First-principles data

Crystal & Space group & System & Method & Average volume per atom [A^3/atom] \\
\hline
C₂HgN₂Te₂ & P2₁/c & - & LDA & 23.7 \\
Sn₃GeS₂Se₆ & P3m1 & +1.6% equibiaxial strain in (0001) & rVV10 & 25.4 \\
Co₂PtNiAlSi & I2₁2₁2₁ & -0.5% equibiaxial strain in (100) & PET-OMAD-S (machine-learned potential) & 13.1 \\
Cd₂AuZn₃ & R3̄m & - & LDA & 16.1 \\